With r2SCAN, we obtain for La2TaIr4Ge3 (space group No. 115) a reflectivity for light of wavelength 450 nm of 45 %, a reflectivity for light of wavelength 550 nm of 41 %, a reflectivity for light of wavelength 633 nm of 42 % and a reflectivity for light of wavelength 650 nm of 43 %.

With r2SCAN, we obtain for Mg5InSn4 (space group No. 123) a reflectivity for light of wavelength 450 nm of 71 %, a reflectivity for light of wavelength 550 nm of 63 %, a reflectivity for light of wavelength 633 nm of 92 % and a reflectivity for light of wavelength 650 nm of 94 %.

Calculations on ZrNb14W (space group No. 65) with r2SCAN yield a reflectivity for light of wavelength 450 nm of 57 %, a reflectivity for light of wavelength 550 nm of 53 %, a reflectivity for light of wavelength 633 nm of 55 % and a reflectivity for light of wavelength 650 nm of 56 %.

Calculations on CaMg5Au2 (space group No. 71) with r2SCAN yield a reflectivity for light of wavelength 450 nm of 72 %, a reflectivity for light of wavelength 550 nm of 77 %, a reflectivity for light of wavelength 633 nm of 77 % and a reflectivity for light of wavelength 650 nm of 77 %.

Calculations on LaZn2Al4 (space group No. 65) with r2SCAN yield a reflectivity for light of wavelength 450 nm of 68 %, a reflectivity for light of wavelength 550 nm of 70 %, a reflectivity for light of wavelength 633 nm of 72 % and a reflectivity for light of wavelength 650 nm of 72 %.

With r2SCAN, we obtain for MgCo2Ge (space group No. 225) a reflectivity for light of wavelength 450 nm of 46 %, a reflectivity for light of wavelength 550 nm of 56 %, a reflectivity for light of wavelength 633 nm of 55 % and a reflectivity for light of wavelength 650 nm of 55 %.

Calculations on PdAuO2 (space group No. 12) with r2SCAN yield a reflectivity for light of wavelength 450 nm of 28 %, a reflectivity for light of wavelength 550 nm of 36 %, a reflectivity for light of wavelength 633 nm of 39 % and a reflectivity for light of wavelength 650 nm of 39 %.

With r2SCAN, we obtain for La2RuAg (space group Amm2) a reflectivity for light of wavelength 450 nm of 52 %, a reflectivity for light of wavelength 550 nm of 55 %, a reflectivity for light of wavelength 633 nm of 56 % and a reflectivity for light of wavelength 650 nm of 56 %.

Calculations on Sc2CrAgC (space group No. 123) with r2SCAN yield a reflectivity for light of wavelength 450 nm of 45 %, a reflectivity for light of wavelength 550 nm of 44 %, a reflectivity for light of wavelength 633 nm of 43 % and a reflectivity for light of wavelength 650 nm of 43 %.

Calculations on MgGaAl2 (space group No. 123) with r2SCAN yield a reflectivity for light of wavelength 450 nm of 87 %, a reflectivity for light of wavelength 550 nm of 88 %, a reflectivity for light of wavelength 633 nm of 87 % and a reflectivity for light of wavelength 650 nm of 87 %.

With r2SCAN, we obtain for CaAu2Ga5 (space group C2/m) a reflectivity for light of wavelength 450 nm of 68 %, a reflectivity for light of wavelength 550 nm of 68 %, a reflectivity for light of wavelength 633 nm of 68 % and a reflectivity for light of wavelength 650 nm of 68 %.

Calculations on MnFe6Ge (space group P-6m2) with r2SCAN yield a reflectivity for light of wavelength 450 nm of 59 %, a reflectivity for light of wavelength 550 nm of 60 %, a reflectivity for light of wavelength 633 nm of 57 % and a reflectivity for light of wavelength 650 nm of 56 %.